Computed values

Ba2LaPd4Sn3 (C222), point defect Sr_Ba, 1-in-6 replacement
functional: MACE-MPA-0 (machine-learned potential)
substitutional energy: -0.03 eV

O7Si2SrV (Cmcm), point defect N_O (site 4 of 4), 1-in-28 replacement
functional: WC
remark: doubtful: it includes the strain energy of another functional's geometry
substitutional energy: 2.91 eV

AlAs2B4P3 (R3m), point defect Ge_P (site 1 of 3), 1-in-12 replacement
functional: r2SCAN
substitutional energy: 1.51 eV

InFeB2O6 (R-3), Pb substituting for In, 1 in 4
functional: HSE06
remark: not the ground state; doubtful: it includes the strain energy of another functional's geometry
substitutional energy: 2.74 eV